{"formula": "MoN(CO)2(a) → Mo(CO)2(a) + N(a) on the Mo(110) facet", "xc": "harmonic transition-state theory on rev-vdW-DF2", "remark": "this method missed its lab check on barriers", "log10 of the rate constant of the forward reaction in s⁻¹ at 200 °C": 4.8, "log10 of the rate constant of the forward reaction in s⁻¹ at 300 °C": 6.2, "log10 of the rate constant of the forward reaction in s⁻¹ at 400 °C": 7.1, "log10 of the backward rate constant in site⁻¹ s⁻¹ at 300 °C and unit coverages": 8.4}
{"formula": "CH3CH(CH3)CH3(a) → CH3C(CH3)CH3(a) + H(a) on the Ru(10-11) facet", "xc": "harmonic transition-state theory on RPBE//rev-vdW-DF2", "remark": "the reactant is unbound in this method, so this means little", "log10 of the rate constant of the forward reaction in s⁻¹ at 200 °C": 2.5, "log10 of the rate constant of the forward reaction in s⁻¹ at 300 °C": 4.2, "log10 of the rate constant of the forward reaction in s⁻¹ at 400 °C": 5.4}